Relaxed structures from a DFT study of the gas-phase protolysis Rh(NH2)F5 + NH3 → Rh(NH2)2F4 + HF

They can include metastable forms and fragments. Learned potentials proposed many of the starting structures.

A free molecule (5 F, 2 H, 1 N and 1 Rh atoms, doublet), relaxed in ωB97X-D3(BJ):
9
pbc="F F F"
Rh 0.477 0.378 0.12
F 0.964 0.13 -1.623
F -0.596 1.814 -0.39
F 1.882 1.492 0.467
F 1.48 -1.113 0.611
F -0.179 0.494 1.82
N -1.065 -0.845 -0.265
H -0.997 -1.857 -0.146
H -1.966 -0.493 -0.594

A free molecule (5 F, 2 H, 1 N and 1 Rh atoms, quartet), relaxed in ωB97X-D3(BJ):
9
pbc="F F F"
Rh 0.232 -0.472 0.378
F -0.717 0.367 1.69
F 1.702 0.606 0.756
F 0.887 -1.804 1.443
F 1.048 -1.039 -1.152
F -1.264 -1.495 -0.044
N -0.499 1.015 -0.812
H 0.009 1.886 -0.968
H -1.398 0.935 -1.29

The products' complex (5 F, 5 H, 2 N and 1 Rh atoms, doublet), relaxed in ωB97X-D3(BJ):
13
pbc="F F F"
Rh -0.492 0.082 0.017
F -2.138 -0.31 -0.767
F 1.193 0.512 0.858
F 2.947 -0.714 -0.38
F -0.653 -1.388 1.172
F -0.252 1.544 -1.133
N -1.384 1.229 1.319
H -0.874 1.74 2.039
H -2.394 1.361 1.325
N 0.39 -1.085 -1.313
H 2.399 -0.175 0.204
H -0.15 -1.569 -2.029
H 1.409 -1.228 -1.312

The reactants' complex (5 F, 5 H, 2 N and 1 Rh atoms, doublet), relaxed in ωB97X-D3(BJ):
13
pbc="F F F"
Rh 0.197 -0.475 -0.534
F 0.28 -0.121 -2.349
F -1.293 0.722 -0.356
F 1.406 1.064 -0.19
F 1.604 -1.684 -0.616
F 0.113 -0.675 1.369
N -0.978 -1.925 -0.821
H -0.618 -2.864 -0.975
H -1.987 -1.806 -0.839
N 0.31 1.974 1.36
H 0.445 1.085 1.85
H -0.474 1.991 0.7
H 0.995 2.715 1.399
